{"compound": "hydroxylated monoclinic ZrO2(-111) surface (4.5 bridging OH/nm²)", "system": "C atom (bonded to 3 H and S) of intact adsorbed MeSO3H, at a coverage of 0.75/nm²", "method": "PBEsol ΔSCF on r2SCAN+rVV10 geometries", "remark": "not checked against measurements; at best metastable, as a reacted form is lower; a bond of the surface opens", "C 1s CLS (ref.: C bonded to 3 H and S in MeSO3H gas) [eV]": -1.68}
{"compound": "fivefold-coordinated site on the α-AlF3 (01-12) surface", "system": "reaction Al* + 3 F* + 3 Hdmae(g) → Al vacancy + Al(dmae)3(g) + 3 HF(g) (dmae = 2-dimethylaminoethoxide) at a top Al atom (originally bonded to 5 F), simulation cell with a 1.92 nm² cross-section parallel to the surface", "method": "rev-vdW-DF2//r2SCAN+rVV10", "remark": "r2SCAN+rVV10 missed its lab check on which materials etch", "overall reaction energy per atom removed [eV]": 4.67}
{"compound": "SiBr2CH3* on ScSi(010) (Sc/Si termination, cell with c < a < b)", "method": "rev-vdW-DF2", "remark": "some starts fell apart, so it may be short-lived", "shortest adsorbate-to-substrate C–Sc bond distance [Å]": 2.63, "shortest adsorbate-to-substrate H–Sc bond distance [Å]": 2.29, "shortest adsorbate-to-substrate Si–Sc bond distance [Å]": 2.70, "shortest adsorbate-to-substrate Br–Sc bond distance [Å]": 2.87, "max. C-H bond length (adsorbate) [Å]": 1.11, "C–Si bond length in the adsorbate [Å]": 1.94}
{"compound": "the gas-phase protolysis Ga(CH3)3 + CH3CH2OH → Ga(CH3CH2O)(CH3)2 + CH4", "method": "ωB97M-V//ωB97X-D3(BJ)", "remark": "this method missed its lab check on activation energies", "enthalpy barrier at 298 K with respect to the free reactants on the singlet potential energy surface [kJ mol⁻¹]": 30.2}
{"compound": "Sb/W(110), single adatom at a close-packed step", "method": "PBEsol", "remark": "not checked against measurements", "adatom binding energy at the foot of the step, relative to the free atom (negative if bound) [eV]": -5.533}
{"compound": "InAs(110) at zero adsorbate coverage", "system": "etch step *InBr + Br2(g) → *InBr-Br + Br (on 1 As), where Br is shared with In (Br2 splitting its Br-Br bond; once the site has reacted with 1 Br2), simulation cell with a 1.57 nm² cross-section parallel to the surface", "method": "rev-vdW-DF2//r2SCAN+rVV10", "remark": "not checked against measurements", "adsorption energy of the reactant in the initial state, negative when bound [eV]": -0.96}
{"compound": "α-cristobalite SiO2(101) with 4.9 single silanols per nm²", "system": "reaction O-Zr(MeCp)2(OMe)* + NH3 → O-Zr(MeCp)2(NH2)* + MeOH (co-reactant's ligand exchange; following O-H* + Zr(MeCp)2Me(OMe) → O-Zr(MeCp)2(OMe)* + CH4; the grafted Zr is bonded to one O of the surface), 1.63 nm² cell", "method": "HSE06-D3(BJ)//r2SCAN+rVV10", "calculated thin-slab band gap with surface states for the starting surface [eV]": 4.61, "vacuum-referenced highest occupied level of the unreacted slab [eV]": -5.89, "lowest unoccupied eigenvalue of the slab prior to the step (E_vac = 0) [eV]": -1.28, "calculated electronic gap of the thin slab model with its surface states following the reaction and release of any volatile product [eV]": 5.00, "post-reaction HOMO level of the slab relative to E_vac (any gaseous by-product removed) [eV]": -6.00, "slab LUMO energy relative to vacuum after the reaction step (any gaseous product removed) [eV]": -1.00}
{"compound": "monoclinic gallium sesquioxide", "system": "F_O-Ge_Ga pair, charge 0, on the O site with 3 Ga at 1.84 to 1.94 Å and the Ga site with 4 O at 1.84 to 1.87 Å, atom: F with 2 Ga at 1.84 to 1.93 Å and 1 O at 2.38 Å, part of the defect", "method": "PBEsol ΔSCF on r2SCAN geometries", "remark": "such values missed their lab check, which had only other elements", "F 1s binding energy minus that of fluorine substituting for oxygen in charge state +1 [eV]": -1.16}
{"compound": "tetragonal Al3Os2", "space_group": "I4/mmm", "system": "free-standing [100] NW (diameter 1.34 nm), 32 atoms per unit cell, composition Al19Os13", "method": "RPBE on rescaled r2SCAN geometries", "remark": "functionals differ widely on its moments; its moments gain little, and may vanish with more k-points", "Fermi-level DOS per atom [states/(eV atom)]": 0.589}
{"compound": "cubic yttrium sesquioxide", "space_group": "Ia-3", "system": "Al_Y-V_O pair, charge 0, C1 symmetry, further mode above the host's phonon bands: the only one, largest on an O with 3 Y as neighbours", "method": "r2SCAN", "harm. freq. [1/cm]": 636}
{"compound": "gallium monoarsenide", "system": "C_As-V_As pair, total magnetization (μB): 0 for q = +2, 1 for q = +1", "method": "DD-r2SCAN", "remark": "one charge is never the lowest (negative U)", "(+/2+) defect level above the top of the valence band [eV]": 0.42, "(+/2+) defect level below the bottom of the conduction band [eV]": 0.93}
{"compound": "Li-P co-doped h-BN-like GaN (8.33% Li, 8.33% P of cation sites), constrained to be planar", "system": "fully relaxed, single Ga40Li4P4N48 SQS", "method": "r2SCAN+rVV10", "remark": "not checked against measurements", "energy relative to the wurtzite phase [meV per formula unit]": 359.9}
{"compound": "Ru(0001), with a full layer of H in fcc hollows", "system": "N atom (bonded to 2 C and Si) of intact adsorbed SiH3(NEt2), coverage 0.99 per nm²", "method": "RPBE ΔSCF on r2SCAN+rVV10 geometries", "remark": "its lab check passed, but had no case like this", "N 1s core-level binding energy relative to EF (calibrated against one experimental peak) [eV]": 398.19}
{"compound": "gas-phase ligand exchange between Sn(C2H5)2(CH3)2 and Zn(C2H5)2 to form Sn(C2H5)3(CH3) and Zn(C2H5)(CH3)", "method": "PW6B95-D3(BJ)//ωB97X-D3(BJ)", "remark": "not checked against measurements", "enthalpy barrier at 298 K with respect to the free reactants on the singlet potential energy surface [kJ mol⁻¹]": 119.1}
{"compound": "diffusion of the pair of substitutional Ta and a vacancy on Si sites along the (114)[1-10] symmetric tilt grain boundary in C11b MoSi2", "method": "r2SCAN", "remark": "not checked against measurements", "ΔEm ([22-1]) [eV]": 5.30}
{"compound": "ordered Hf0.5Zr0.5O2", "space_group": "Pc", "system": "point defect Ta_Hf, polar orthorhombic phase, Hf and Zr in alternate (001) planes, charge -2, spin 1/2, about C1 symmetry, nucleus: Ta with 6 O at 2.06 to 2.36 Å, part of the defect and with the most spin", "method": "HSE06", "remark": "this charge is never the stable one", "Voronoi spin population of the atom [electrons]": 0.623, "integrated s spin density inside the atomic PAW sphere [electrons]": 0.108, "p-orbital spin population in the atom's PAW sphere [electrons]": 0.001, "d-projected spin magnetization within the atom's PAW sphere [electrons]": 0.569, "f-orbital spin population in the atom's PAW sphere [electrons]": 0.001}